First-principles data

SnBaS₂ (space group P2₁/c, No. 14); r²SCAN+rVV10; E_f -1.49 eV/atom
Cs2SnO3 (space group Cmcm); r²SCAN; E_f -1.75 eV/atom
PtLi₂Se₃ (space group C2/m, No. 12); r²SCAN+rVV10; E_f -0.84 eV/atom
TiK₂S₃ (space group Cmcm, No. 63); r²SCAN+rVV10; E_f -1.60 eV/atom
RhNiBa₂F (space group R3m, No. 160); r²SCAN+rVV10; E_f -1.27 eV/atom
NaGaH4 (space group P31c); r²SCAN+rVV10; E_f -0.11 eV/atom
CaSnF5 (space group P-1); r²SCAN+rVV10; E_f -3.31 eV/atom
AgAcSb₂ (space group P4/nmm, No. 129); r²SCAN+rVV10; E_f -0.83 eV/atom
AlBeBaI₇ (space group P1, No. 1); r²SCAN; E_f -1.12 eV/atom
ordered Ga₀.₅Al₀.₅S (space group C2/m, No. 12); r²SCAN; E_f -0.80 eV/atom
AlSrLiP₂ (space group P3m1, No. 156); r²SCAN+rVV10; E_f -1.02 eV/atom
HgAu₂P₂ (space group Cmcm, No. 63); r²SCAN+rVV10; E_f -0.17 eV/atom
V₃P (space group I4̄, No. 82); r²SCAN; E_f -0.72 eV/atom
TaH2 (space group Pnma); r²SCAN; E_f -0.11 eV/atom
KScTe2 (space group R-3m); GGA-PBEsol; E_f -1.25 eV/atom
GaRh₃Y₂ (space group R3̄m, No. 166); r²SCAN; E_f -0.90 eV/atom